Computed values

K2CaCd2Te4 (space group #12) by HSE06 => computed band gap 2.09 eV
Ba2SiGe (space group Amm2) by PBEsol+D3(BJ) => formation energy -0.62 eV/atom
Y3ZrCo6Al2 (space group #160) by PET-OMat-S (machine-learned potential) => bulk modulus 118 GPa
LiNa2BN2 (space group I4/mmm) by WC => volume 13.4 Å³/atom